First-principles data

compound	space group	method	net spin moment [μB per atom]
Ag4AlGa3O32S8	C2/m	r2SCANh	0.00
CoSi4	I4/mmm	r²SCAN	0.00